r2SCAN gives I at the Se position in cubic Zn3MgSe4 (P-43m) (ordered alloy) a Q_Bader(I), q = +1 of -0.56 e.